Relaxed structures from a DFT study of the gas-phase ligand exchange Rh(C2H5)Cl2 + Zn(C2H5)2 → Rh(C2H5)2Cl + Zn(C2H5)Cl

They can include metastable forms and fragments. Learned potentials proposed many of the starting structures.

The products' complex (6 C, 2 Cl, 15 H, 1 Rh and 1 Zn atoms, singlet), relaxed in ωB97X-D3(BJ):
25
pbc="F F F"
Rh -1.207 0.103 -0.451
C -1.008 -1.499 -1.653
H 0.058 -1.668 -1.874
H -1.402 -2.405 -1.158
C -1.796 -1.176 -2.917
H -1.378 -0.301 -3.44
H -1.776 -2.021 -3.629
H -2.858 -0.967 -2.701
Cl -1.604 2.248 0.858
Cl 0.554 1.134 -1.566
Zn 0.634 2.028 0.625
C 2.308 2.198 1.633
H 2.136 1.85 2.667
H 2.56 3.269 1.721
C 3.472 1.429 0.994
H 3.259 0.348 0.923
H 3.674 1.775 -0.033
H 4.411 1.538 1.566
C -0.549 -0.963 1.087
H -0.086 -0.364 1.883
H 0.063 -1.832 0.813
C -2.014 -1.177 1.205
H -2.608 -0.626 0.325
H -2.488 -0.712 2.079
H -2.356 -2.209 1.044
